DFT results

With r²SCAN+rVV10, we obtain for ZrThSe2S2 [P21/m] a total magnetic moment per atom of 0.00 Bohr magnetons per atom.

Calculations on Ru2PdO4 [Pmn21] with r2SCAN yield a total magnetic moment per atom of 0.00 Bohr magnetons per atom.

Calculations on TiO2 [Pnma] with r2SCAN yield a total magnetic moment per atom of 0.00 Bohr magnetons per atom.

With r²SCAN+rVV10, we obtain for InBS3 [R32] a total magnetic moment per atom of 0.00 Bohr magnetons per atom.